First-principles data

[RPBE] fluorine adatom on nickel (111): distance to the closest Ni atom at the energetically most favorable site = 2.08 Å, vertical distance above the outermost atom of the clean surface, at the minimum-energy site = 1.49 Å, Bader charge at the lowest-energy site = -0.67 e, abs(ms) of the adatom from Hirshfeld partitioning, lowest-energy adsorption site = 0.08 μ_B, E(hcp) − E(fcc) = 0.096 eV